PBEsol gives MnFePtCo (space group Pmmm) a near-Fermi-level density of states (DOS, window half-width ≈ 0.2 eV) of 0.775 states/eV per atom, an electron spin polarization in an energy window around E_F of -50.28 % and a highest spin moment of any atom of 3.548 μB.